With HISS, we obtain for oxygen vacancy near the a-La2O3/a-SiO2 interface (4.6 Å into the amorphous SiO2 from interface 2, at a site bonded to 2 Si) (remark: one site in one model; the same calculation in HSE06 missed its lab check) an effective correlation energy U (charge -1) of -0.15 eV.

Calculations on an H interstitial near the interface of pseudomorphic In0.5Ga0.5As with InP(001) (3.4 Å into the InP from interface 1, bonded to 1 P at charge +1, bonded to 1 In at charge -1) with HISS (remark: one site in one model; its depth differs with its charge; the same calculation in HSE06 missed its lab check) yield an effective correlation energy U (charge 0) of -0.68 eV.

With HISS, we obtain for interstitial O near the a-ZrO2/a-SiO2 interface (0.6 Å into the amorphous ZrO2 from interface 1, bonded to 2 O at charge +2, bonded to 2 Si + 1 Zr at charge -2) (remark: one site in one model; includes a wider rearrangement of the stack; the defect moves or rebonds away from this site; not converged with the cell's size; its depth differs with its charge; the same calculation in HSE06 missed its lab check) an effective correlation energy U (charge 0) of 0.71 eV.

With HSE06, we obtain for Ge on Hf's site near the interface of monoclinic HfO2(001) on amorphous SiO2 (0.5 Å into the monoclinic HfO2 from interface 2, at a site bonded to 7 O) (remark: one site in one model; includes a wider rearrangement of the stack; this method missed its lab check) an effective correlation energy U (charge 0) of 3.94 eV.

Calculations on an S vacancy near the interface between amorphous SiO2 and monolayer MoS2, SiO2 on top (1.5 Å into the monolayer MoS2 from interface 1, at a site bonded to 3 Mo) with TASK (remark: one site in one model; a nearby site is lower; a lower state of another sort isn't counted; includes a wider rearrangement of the stack; not converged with the cell's size; a broken-symmetry spin state; the same calculation in HSE06 missed its lab check) yield an effective correlation energy U (charge -1) of 0.70 eV.

Calculations on nitrogen vacancy near the a-Al2O3/a-Si3N4 interface (4.1 Å into the amorphous Si3N4 from interface 2, at a site bonded to 2 Si) with HISS (remark: one site in one model; its rebonding leaves an atom further out short of a bond; not converged with the cell's size; the same calculation in HSE06 missed its lab check) yield an effective correlation energy U (charge +2) of -0.66 eV.

Calculations on O interstitial near SiO2 on polar-face 4H-SiC (3.1 Å into the amorphous SiO2 from interface 1, the Si face, (0001), of 4H-SiC against SiO2, bonded to 1 O + 1 Si at charge 0, bonded to 2 Si at charge -2) with HSE06 (remark: one site in one model; this method missed its lab check) yield an effective correlation energy U (charge -1) of -0.48 eV.

Calculations on a near-interfacial O vacancy in the HfO2/GaAs(001) heterostructure (Ga-terminated substrate) (4.4 Å into the amorphous HfO2 from interface 2, the lower cation-terminated (001) face of GaAs against HfO2, at a site bonded to 3 Hf) with TASK (remark: one site in one model; a lower structure may be missing; the same calculation in HSE06 missed its lab check) yield an effective correlation energy U (charge +1) of 0.56 eV.

With HSE06, we obtain for an O vacancy near the interface of orthorhombic HfO2(100) on amorphous Al2O3 (1.9 Å into the amorphous Al2O3 from interface 2, at a site bonded to 3 Al) (remark: one site in one model; not converged with the cell's size; a lower structure may be missing; this method missed its lab check) an effective correlation energy U (charge +1) of -1.48 eV.

Calculations on a Ga vacancy near the interface of Al2SiO5 on GaN(0001) (6.1 Å into the GaN from interface 1, the Ga face, (0001), of GaN against Al2SiO5, at a site bonded to 4 N) with HSE06 (remark: one site in one model; this method missed its lab check) yield an effective correlation energy U (charge -1) of 0.43 eV and an effective correlation energy U (charge -2) of 0.42 eV.

With TASK, we obtain for interstitial O near the a-HfO2/a-InGa3Zn2O8 interface (0.2 Å into the amorphous InGa3Zn2O8 from interface 1, bonded to 1 Hf + 1 O + 1 Zn at charge 0, bonded to 1 Hf + 1 In + 1 Zn at charge -2) (remark: one site in one model; includes a wider rearrangement of the stack; the defect moves or rebonds away from this site; not converged with the cell's size; its depth differs with its charge; the same calculation in HSE06 missed its lab check) an effective correlation energy U (charge -1) of -0.63 eV.

Calculations on V_Si near the interface of HfO2-capped SiO2 on Si(110) (6.5 Å into the Si from interface 4, the lower (110) face of Si against SiO2, at a site bonded to 4 Si) with r²SCAN (remark: one site in one model; a nearby site is lower; a lower state of another sort isn't counted; the same calculation in HSE06 missed its lab check) yield an effective correlation energy U (charge +1) of 0.24 eV, an effective correlation energy U (charge 0) of 0.51 eV and an effective correlation energy U (charge -1) of 0.24 eV.